| Formula | Symmetry | Method | Result |
|---|---|---|---|
| alpha-Cs3Sb2Cl9 | P-3m1 | r2SCAN+rVV10 | number of 5p electrons per cesium atom in filled states 6.0; band center ε_5p − E_VBM of occupied Cs states -7.76 eV; number of 5s electrons per antimony atom in filled states 1.9; band center ε_5s − E_VBM of occupied Sb states -7.76 eV; number of 5p electrons per antimony atom in filled states 2.0; number of 3p electrons per chlorine atom in filled states 5.5 |
| Fr2NbIBr5 | I4mm | r2SCAN+rVV10 | number of 4d electrons per niobium atom in filled states 3.7; number of 5p electrons per iodine atom in filled states 5.4; band center ε_5p − E_VBM of occupied I states -2.38 eV; number of 4p electrons per bromine atom in filled states 5.4; band center ε_4p − E_VBM of occupied Br states -3.24 eV |